Calculated properties

Calculations on the gas-phase reaction SiBr4⁻ → SiBr3⁻ + Br with ωB97M-V//ωB97X-D3(BJ) (remark: not checked against measurements) yield a dissociation energy at 0 K of 1.74 eV.
Calculations on the gas-phase dissociation WCl6⁻ → WCl5⁻ + Cl with ωB97M-V//ωB97X-D3(BJ) (remark: not checked against measurements) yield a dissociation energy at 0 K of 2.72 eV.
Calculations on the gas-phase dissociation InMe(iPr)⁻ → InMe⁻ + iPr with ωB97M-V//ωB97X-D3(BJ) (remark: not checked against measurements) yield a dissociation energy at 0 K of 1.88 eV.
With ωB97M-V//ωB97X-D3(BJ), we obtain for the gas-phase dissociation CH3F⁺ → CH3 + F⁺ (remark: not checked against measurements) a dissociation energy at 0 K of 9.88 eV.
Calculations on the gas-phase dissociation HfF4(thf)⁻ → HfF3(thf)⁻ + F (thf: tetrahydrofuran) with ωB97M-V//ωB97X-D3(BJ) (remark: not checked against measurements; the ion is at best metastable; a dipole-bound anion wouldn't show in this basis) yield a dissociation energy at 0 K of 6.09 eV.
With ωB97M-V//ωB97X-D3(BJ), we obtain for the gas-phase dissociation GeCl3(SMe)⁻ → GeCl2(SMe) + Cl⁻ (remark: not checked against measurements) a dissociation energy at 0 K of 1.82 eV.
With ωB97M-V//ωB97X-D3(BJ), we obtain for the gas-phase reaction SbOBr2⁻ → SbOBr⁻ + Br (remark: not checked against measurements) a dissociation energy at 0 K of 3.22 eV.
With ωB97M-V//ωB97X-D3(BJ), we obtain for the gas-phase dissociation V(O)Me3⁺ (rearranged) → V(O)Me2⁺ + CH3 (remark: not checked against measurements) a dissociation energy at 0 K of 3.13 eV.
With ωB97M-V//ωB97X-D3(BJ), we obtain for loss of OH⁺ from gaseous TaF3(OH)⁺ to leave neutral TaF3 (remark: not checked against measurements) a dissociation energy at 0 K of 10.63 eV.
Calculations on the gas-phase fragmentation of LaF2⁺ to F⁺ and neutral LaF with ωB97M-V//ωB97X-D3(BJ) (remark: not checked against measurements; spin-contaminated) yield a dissociation energy at 0 K of 18.46 eV.
With ωB97M-V//ωB97X-D3(BJ), we obtain for the gas-phase dissociation CoCl2(PMe3)⁺ → CoCl(PMe3)⁺ + Cl (remark: not checked against measurements) a dissociation energy at 0 K of 2.44 eV.
Calculations on the gas-phase dissociation Hf(NH2)2(NMe2)⁻ → Hf(NH2)(NMe2) + NH2⁻ with ωB97M-V//ωB97X-D3(BJ) (remark: not checked against measurements) yield a dissociation energy at 0 K of 3.78 eV.